Calculated properties

Al₈Fe₄Gd (I4/mmm, tetragonal), -2.4% biaxial strain in the (001) plane by MACE-MPA-0 (machine-learned potential) -> energy relative to the unstrained cell 14.45 meV/atom, mean in-plane stress, positive in tension -6.879 GPa